DFT results

r2SCAN gives a Ru_Cu center in Cu (Fm-3m) (remark: not checked against measurements) an impurity formation energy of Ru with μ_Ru = E_bulk(Ru) of 1.04 eV.
HSE06 on r²SCAN geometries predicts that an additional ruthenium atom in the amorphous La₂O₃ matrix (charge state -1, E_F at midgap, averaged over the lowest-energy site of each cell) (remark: not checked against measurements; a learned potential made the glass; charge or spin leaves the guest in some cells; the glass settled further in some cells; this method may prefer other sites) has a solution energy referenced to the isolated Ru atom of -1.74 eV.
PBEsol on r²SCAN geometries gives an additional magnesium atom in the amorphous Ta₂N matrix (largest interstitial voids as initial sites, relaxed, arithmetic mean over sites) (remark: not checked against measurements; a learned potential made the glass; the glass settled further at some sites) an E_sol vs. bulk Mg of 0.56 eV.
PBEsol on r²SCAN geometries gives an additional copper atom in the amorphous Zr₂Al₂O₇ matrix (charge state -1, E_F at midgap, averaged over the lowest-energy site of each cell) (remark: not checked against measurements; a learned potential made the glass; charge or spin leaves the guest in some cells; the glass settled further in some cells) an E_sol vs. bulk Cu of 3.28 eV and a solution energy referenced to the isolated Cu atom of -0.80 eV.
r²SCAN on r²SCAN+rVV10 geometries gives one Kr atom in Si₂N₂O in non-crystalline form (min.-energy site, 1 cell, d(center–nearest atom) = 3.21 Å in pristine glass, min. contact d(Kr···O) = 3.26 Å) (remark: not checked against measurements; a learned potential made the glass) a solution energy E_sol (gas-phase reference, negative = bound) of 0.02 eV.
rev-vdW-DF2 on r²SCAN+rVV10 geometries gives one triplet O2 molecule in H-containing amorphous SiOCN (11 at.% H, simulated as Si₄₀O₄₀N₁₈C₁₀H₁₄) (min.-energy site, 1 cell, d(center–nearest atom) = 3.26 Å in pristine glass, min. contact d(O···H) = 2.99 Å) (remark: not checked against measurements; the glass is a bond-switching model; the search can miss sites where the gas takes an electron or reacts) a solution energy E_sol (gas-phase reference, negative = bound) of -0.30 eV.
r2SCAN predicts that an extra Co atom in organosilicate glass (SiCOH) with one methyl group to each Si (charge -1, Fermi level at mid-gap, mean over cells' lowest sites) (remark: not checked against measurements; the glass is a bond-switching model) has an E_sol vs. bulk Co of 4.86 eV and a solution energy referenced to the isolated Co atom of 0.24 eV.
r2SCAN gives an additional bismuth atom in the amorphous Al₂O₃ matrix (charge state 0, ground-state site in each structural model, averaged over models) (remark: not checked against measurements; a learned potential made the glass) an E_sol vs. bulk Bi of 3.63 eV and a solution energy referenced to the isolated Bi atom of 1.35 eV.
RPBE on r²SCAN geometries gives a Ruᵢ center in ZrN (Fm-3m) (remark: not checked against measurements) an impurity formation energy of Ru with μ_Ru = E_bulk(Ru) of 8.22 eV.
PBE0-D3(BJ) on r²SCAN+rVV10 geometries predicts that one Kr atom in OSG (SiCOH) with two methyl groups per three Si atoms (modeled as Si₂₇C₁₈O₄₅H₅₄) (min.-energy site, 1 cell, d(center–nearest atom) = 3.06 Å in pristine glass, min. contact d(Kr···H) = 3.27 Å) (remark: not checked against measurements; the glass is a bond-switching model) has a solution energy E_sol (gas-phase reference, negative = bound) of -0.24 eV.
r²SCAN+rVV10 on r²SCAN geometries predicts that La interstitial in amorphous SiOCN with an H content of 11% (charge state 0, ground-state site in each structural model, averaged over models) (remark: not checked against measurements; the glass is a bond-switching model; charge or spin leaves the guest in some cells) has an E_sol vs. bulk La of -1.73 eV and a solution energy referenced to the isolated La atom of -5.94 eV.
r2SCAN predicts that an additional ruthenium atom in the amorphous La₂Si₂O₇ matrix (charge state -1, E_F at midgap, averaged over the lowest-energy site of each cell) (remark: not checked against measurements; a learned potential made the glass) has an E_sol vs. bulk Ru of 4.58 eV and a solution energy referenced to the isolated Ru atom of -1.69 eV.
HSE06 on r²SCAN geometries gives an additional lanthanum atom in the amorphous Al₂SiO₅ matrix (charge state +1, E_F at midgap, averaged over the lowest-energy site of each cell) (remark: not checked against measurements; a learned potential made the glass) a solution energy referenced to the isolated La atom of -5.93 eV.
r²SCAN+rVV10 on rescaled r²SCAN geometries predicts that iodine trapped by the nitrogen vacancy in TiN (Fm-3m) (I with 6 Ti and 12 N neighbors, including N vacancy formation, chemical potentials from gaseous I2 for I and the pure element for N) (remark: not checked against measurements; the small cell strains the trapped impurity, raising its energy) has a solution energy without ZPE correction of 11.53 eV and a ZPE-corrected solution energy (ZPE from r2SCAN) of 11.57 eV.
DD-PBE0 on r²SCAN geometries gives an extra Sr atom in amorphous Al2O3 (charge +2, Fermi level at mid-gap, mean over cells' lowest sites) (remark: not checked against measurements; a learned potential made the glass) a solution energy referenced to the isolated Sr atom of -5.30 eV.
RPBE on r²SCAN geometries predicts that an Agᵢ center in TaC (Fm-3m) (remark: not checked against measurements; it pushes an atom of C off its site) has an impurity formation energy of Ag with μ_Ag = E_bulk(Ag) of 10.39 eV.
r²SCAN+rVV10 on rescaled r²SCAN geometries gives interstitial Cl in Ir (Fm-3m) (most stable site, Cl next to 4 Ir, Cl taken from HCl with release of H2) (remark: not checked against measurements; the small cell strains the interstitial, raising its energy) a solution energy without ZPE correction of 9.19 eV and a ZPE-corrected solution energy (ZPE from r2SCAN) of 9.24 eV.
optB86b-vdW on r²SCAN geometries gives a Pt_Co center in CoSi₂ (Fm-3m) (Δμ_i ≤ 0 and vacancy E_f ≥ 0 as the only bounds on the rich limits, no limits from other compounds) (remark: not checked against measurements) a dissolution energy of Pt from bulk Pt (Co-rich) of 0.17 eV and a dissolution energy of Pt from bulk Pt (Si-rich) of -1.17 eV.
HSE06 on r²SCAN geometries predicts that Mg dissolved interstitially in a-Si:H with 10% H (charge state 0, ground-state site in each structural model, averaged over models) (remark: not checked against measurements; a learned potential made the glass) has a solution energy referenced to the isolated Mg atom of -1.89 eV.
PBEsol on r²SCAN geometries gives Rb_i in a-SiCN:H ([H] = 39 at.%) (charge state +1, E_F at midgap, averaged over the lowest-energy site of each cell) (remark: not checked against measurements; the glass is a bond-switching model; the glass settled further in some cells) an E_sol vs. bulk Rb of -0.63 eV and a solution energy referenced to the isolated Rb atom of -1.46 eV.
PBE0-D3(BJ) on r²SCAN+rVV10 geometries gives one Ar atom in Al₂O₃ in non-crystalline form (min.-energy site, 1 cell, d(center–nearest atom) = 2.48 Å in pristine glass, min. contact d(Ar···O) = 2.66 Å) (remark: not checked against measurements; a learned potential made the glass; bonds of the glass change; counted from a lower form of the glass) a solution energy E_sol (gas-phase reference, negative = bound) of 1.39 eV.
HSE06 on r²SCAN geometries gives Cd_i in CDO (SiCOH), CH3/Si = 2/3 (charge state 0, ground-state site in each structural model, averaged over models) (remark: not checked against measurements; the glass is a bond-switching model) a solution energy referenced to the isolated Cd atom of 0.17 eV.
r2SCAN predicts that a Cu_Ta center in TaSi₂ (P6₂22) (Δμ_i ≤ 0 and vacancy E_f ≥ 0 as the only bounds on the rich limits, no limits from other compounds) (remark: not checked against measurements) has a dissolution energy of Cu from bulk Cu (Ta-rich) of 3.38 eV and a dissolution energy of Cu from bulk Cu (Si-rich) of 2.00 eV.
DD-PBE0 on r²SCAN geometries predicts that Sb_i in CDO (SiCOH), CH3/Si = 2/3 (charge state 0, ground-state site in each structural model, averaged over models) (remark: not checked against measurements; the glass is a bond-switching model) has a solution energy referenced to the isolated Sb atom of -0.12 eV.
r2SCAN gives fluorine trapped by the osmium vacancy in OsAl (Pm-3m) (F neighboring 2 Al, incl. Os vacancy formation, μ_F from F₂(g), μ_Os from pure Os) (remark: not checked against measurements) a solution energy without ZPE correction of -0.53 eV and a solution energy E_sol including zero-point energy of -0.52 eV.
PBE0-D3(BJ) on r²SCAN+rVV10 geometries gives one NO molecule in hydrogenated amorphous silicon nitride (SiN:H) with 20% H (modelled as Si44N62H26) (at one cell's lowest site, centred 2.05 Å from the nearest atom of the undisturbed glass, closest contact N to H 2.15 Å) (remark: not checked against measurements; the glass is a bond-switching model; the search can miss sites where the gas takes an electron or reacts) a solution energy E_sol (gas-phase reference, negative = bound) of 0.07 eV.
PBE0-D3(BJ) on r²SCAN+rVV10 geometries gives one triplet O2 molecule in amorphous Si₄₆N₃₂C₂₆H₂₈ (SiCN:H, [H] = 21 at.%) (min.-energy site, 1 cell, d(center–nearest atom) = 2.54 Å in pristine glass, min. contact d(O···H) = 2.47 Å) (remark: not checked against measurements; the glass is a bond-switching model; the search can miss sites where the gas takes an electron or reacts; for the intact gas, which may also react with the glass) a solution energy E_sol (gas-phase reference, negative = bound) of -0.24 eV.
optB86b-vdW on r²SCAN geometries predicts that Al on Ta's site in TaN (P-6m2) (rich limits set by the pure elements or spontaneous vacancies, ignoring other compounds) (remark: not checked against measurements) has a dissolution energy of Al from bulk Al (Ta-rich) of 2.49 eV and a dissolution energy of Al from bulk Al (N-rich) of -0.18 eV.
PBEsol on r²SCAN geometries predicts that Ge interstitial in hydrogenated amorphous silicon nitride (a-SiN:H, 20 at.% H) (charge state +1, E_F at midgap, averaged over the lowest-energy site of each cell) (remark: not checked against measurements; the glass is a bond-switching model; the guest binds to a flaw of the glass in some cells) has an E_sol vs. bulk Ge of 2.41 eV and a solution energy referenced to the isolated Ge atom of -1.74 eV.
PBEsol on r²SCAN geometries gives an extra Sr atom in fluorosilicate glass (SiOF) with 7% F (charge +2, Fermi level at mid-gap, mean over cells' lowest sites) (remark: not checked against measurements; the glass is a bond-switching model) an E_sol vs. bulk Sr of -2.12 eV and a solution energy referenced to the isolated Sr atom of -3.93 eV.
optB86b-vdW on r²SCAN geometries predicts that a Ga_Al center in CuAl₂ (I4/mcm) (Δμ_i ≤ 0 and vacancy E_f ≥ 0 as the only bounds on the rich limits, no limits from other compounds) (remark: not checked against measurements) has a dissolution energy of Ga from bulk Ga (Cu-rich) of -0.07 eV and a dissolution energy of Ga from bulk Ga (Al-rich) of 0.17 eV.
PBE0-D3(BJ) on r²SCAN+rVV10 geometries gives one HF molecule in amorphous organosilicate dielectric (SiCOH) with a CH₂ bridge fraction of 0.25 (model composition Si₃₂C₁₆O₄₈H₃₂) (min.-energy site, 1 cell, d(center–nearest atom) = 2.44 Å in pristine glass, min. contact d(H···O) = 1.72 Å) (remark: not checked against measurements; the glass is a bond-switching model) a solution energy E_sol (gas-phase reference, negative = bound) of -0.52 eV.